Formula, Space group, Functional, Result
RuCo2Cr, P4/mmm, r2SCAN+SOC, local orbital moment on Ru for spin quantisation along the c axis 0.056 Bohr magnetons; Ru orbital moment for magnetization along the a axis 0.058 Bohr magnetons
Sn4VNb, I4/mcm, r2SCAN+SOC, local orbital moment on Nb for spin quantisation along the c axis -0.065 Bohr magnetons; local orbital moment on Sn for spin quantisation along the c axis -0.002 Bohr magnetons; Sn orbital moment for magnetization along the a axis -0.002 Bohr magnetons
ZnPtIrO6, P-31c, r2SCAN+SOC, Ir orbital moment for magnetization along [120] 0.061 Bohr magnetons; O orbital moment for magnetization along [120] 0.017 Bohr magnetons; Pt orbital moment for magnetization along [0.56 0 1] 0.007 Bohr magnetons; Ir orbital moment for magnetization along [0.56 0 1] 0.027 Bohr magnetons; O orbital moment for magnetization along [0.56 0 1] 0.015 Bohr magnetons
Pt2Pd8Fe, C2/m, r2SCAN+SOC, Fe orbital moment for magnetization along [−0.55 0 1] 0.064 Bohr magnetons; Pt orbital moment for magnetization along [−0.55 0 1] 0.116 Bohr magnetons; m_orb(Fe) for M ∥ b 0.062 Bohr magnetons; m_orb(Pt) for M ∥ b 0.121 Bohr magnetons
M-TaGdO4, -, r2SCAN+SOC, m_orb(Gd) for M ∥ b 0.015 Bohr magnetons; Gd orbital moment for magnetization along [0.65 0 1] 0.014 Bohr magnetons
IrMn3Te8, R-3m, r2SCAN+SOC, local orbital moment on Mn for spin quantisation along the c axis 0.053 Bohr magnetons; Ir orbital moment for magnetization along the a axis 0.069 Bohr magnetons
RhRu4V5, P4/mmm, r2SCAN+SOC, local orbital moment on Rh for spin quantisation along the c axis 0.007 Bohr magnetons; Rh orbital moment for magnetization along the a axis 0.000 Bohr magnetons
Al2WV5, P-4m2, r2SCAN+SOC, local orbital moment on W for spin quantisation along the c axis 0.004 Bohr magnetons; W orbital moment for magnetization along the a axis 0.000 Bohr magnetons